[r2SCAN] amorphous In-Ga-Zn oxide (In:Ga:Zn = 3:1:1), In atom (bonded to 5 O at 2.08 to 2.21 Å), defect-free, quenched sample 8 (remark: such values missed their lab check, which had only other elements; a learned potential made the glass): QCC C_Q for In-115 = 281 MHz, quadrupolar asymmetry parameter η_Q = 0.68
[PBEsol on r2SCAN geometries] titanium silicocarbide (Ti3SiC2) [P63/mmc], vacancy-mediated migration of potassium, replacing silicon, with a silicon-site vacancy as its partner (remark: not checked against measurements): E_b(solute–vacancy), with E_b > 0 for attraction = -0.05 eV
[r2SCAN+rVV10] anatase TiO2 with 1 Er for Ti and 1 F for O in 16 formula units, lowest arrangement found, stress-free, space group Pm (remark: not checked against measurements): ECN of Er = 5.8, maximum displacement d_max of Er from its ideal site = 0.01 angstrom, maximum displacement d_max of O from its ideal site = 0.35 angstrom, maximum displacement d_max of F from its ideal site = 0.56 angstrom
[ωB97M-V//r2SCAN+rVV10] H2O2 on clean GaAs(110), 0.74 intact molecules per nm² (remark: the same calculation in r2SCAN+rVV10 missed its lab check; at best metastable, as a reacted form is lower in r2SCAN+rVV10): adsorption energy, defined as E(adsorbate/surface) − E(surface) − E(free adsorbate) = -0.85 eV
[B3LYP-D4/C-PCM] fifth intermediate in the aqueous cleavage of the Si-N bond of Si(CH3)(NH2)2-NHSiH3 (a cluster model of SiCN) by HF2⁻ with NH4⁺, 3 further explicit waters, etchant at 1 mol/L, its parts already together, associative path; at this point: adduct: interatomic distance r(Si-N) for the bond to the departing group = 2.085 angstrom
[PBEsol on r2SCAN geometries] elemental silver (Ag) [Fm-3m], Bi solute (remark: the same calculation in r2SCAN missed its lab check on differences between solutes): equilibrium activation energy for diffusion by the vacancy mechanism, relative to its most stable site = 1.54 eV
[r2SCAN+rVV10//rev-vdW-DF2] the reaction Mo(HBr)(NH)Br* → Mo(NH)Br* + HBr* on Mo/N-terminated β-Mo2N(001) (remark: this method puts whole depositions too far uphill; the program warned about an electronic state): reaction energy with each species adsorbed separately = -0.17 eV
[r2SCAN+rVV10] CF2 on hydroxylated monoclinic ZrO2(001) with 7.5 bridging OH per nm², coverage 0.93 per nm², reacted: split into CF (on O and Zr) and F (on Zr), 1 C-F bond opened (remark: not checked against measurements; other products may be lower): energy of reactive adsorption from the gas phase, negative for exothermic adsorption = -2.93 eV
[harmonic transition-state theory on r2SCAN+rVV10//rev-vdW-DF2] NiCl2* → NiCl* + Cl* over Ni-terminated δ-Ni2Si(100) (axes b < a < c) in the presence of 11.5 H per nm², lateral cell area: 1.05 nm² (remark: the same calculation in rev-vdW-DF2 missed its lab check on clean surfaces' barriers; the layer rearranges into a higher form than its reference, and a lower one may exist): base-10 logarithm of the per-site reverse rate constant in s⁻¹ at 300 °C and unit coverages = 4.1
[ωB97M-V/C-PCM//B3LYP-D4 with no outer waters] the aqueous equilibrium [WO(OH)3(H2O)2] + H3PO4 ⇌ [WO(H2PO4)(OH)2(H2O)2] + H2O, ligand, in any protonation state: phosphate (remark: not checked against measurements, and ωB97M-V/SMD's mean absolute error on binding constants is 9.3 log units): common logarithm of the reaction equilibrium constant at 25 °C = 7.2
[r2SCAN+rVV10//rev-vdW-DF2] CH3CHCH2* on Al/Co-terminated CoAl(110) precovered with 6.6 AlCl/nm², lateral cell area: 0.91 nm² (remark: the same calculation in rev-vdW-DF2 missed its lab check on clean surfaces; the slab's lower magnetic state isn't used): energy of adsorption (negative = exothermic) = -0.70 eV, coverage-induced change in adsorption energy from the clean surface (positive if weaker) = 0.97 eV
[transition-state theory with Eckart tunneling on PW6B95-D3(BJ)//ωB97X-D3(BJ)] the gas-phase oxidative addition IrCl3 + CH3OH → IrH(CH3O)Cl3 (remark: the same calculation in ωB97M-V missed its lab check on rates; may be far slower at low pressure; the pair may be trapped as a complex; strong spin-orbit coupling is left out): log₁₀ of the second-order rate constant (cm³ molecule⁻¹ s⁻¹) in the infinite-pressure limit at 100 °C = -21.3, log₁₀ of the second-order rate constant (cm³ molecule⁻¹ s⁻¹) in the infinite-pressure limit at 200 °C = -19.9, log₁₀ of the second-order rate constant (cm³ molecule⁻¹ s⁻¹) in the infinite-pressure limit at 300 °C = -18.9, log₁₀ of the second-order rate constant (cm³ molecule⁻¹ s⁻¹) in the infinite-pressure limit at 400 °C = -18.2
[r2SCAN molecular dynamics] Si0.5Ge0.5(100)-(2×1):H, one H per dimer atom, with an added O areal density of 0.8 nm⁻², recoil ejection of SiO from the surface, kick along the outward normal to the entire SiO group with the ligands it shares with neighbours, 3 Si–Ge and 1 O–Si surface bonds, Si 2.83 Å beneath the top atom, cell area 1.22 nm², 0 K (remark: not checked against measurements): estimated outward kinetic energy of the ejected SiO after a recoil of 10.31 eV = 1.44 eV, estimated outward kinetic energy of the ejected SiO after a recoil of 10.63 eV = 1.89 eV
[r2SCAN] molybdenum disilicide (MoSi2) [I4/mmm], lanthanum on the molybdenum site (LaMo) (remark: not checked against measurements; may not be converged with the cell's size): La impurity formation energy, referenced to bulk La and bulk Mo = 7.30 eV
[rev-vdW-DF2] the reaction SiH2Cl2* → SiH2Cl* + Cl* on Si-terminated tetragonal WSi2(112) precovered with 4.8 CH3 per nm², 1.24 nm² cell (remark: not checked against measurements; the surface itself rearranges; the layer rearranges into a higher form than its reference, and a lower one may exist): reaction energy with each species adsorbed separately = 0.41 eV
[HSE06 ΔSCF] amorphous Al2O3 on amorphous InGa3Zn2O8, O atom (bonded to 1 H at 0.97 Å, 1 Zn at 2.01 Å and 1 Sn at 2.02 Å; bonded to the added H and Sn; 1.5 Å into the amorphous InGa3Zn2O8 from the interface) at Sn on Ga's site with added H (charge +2; 0.6 Å into the amorphous InGa3Zn2O8 from the interface) in a stack (remark: atoms' shifts narrowly missed their lab check; one small model of the interface; includes a wider rearrangement of the stack; an unsure alignment): O 1s binding energy shift relative to the average inside the defect-free amorphous InGa3Zn2O8 = 1.08 eV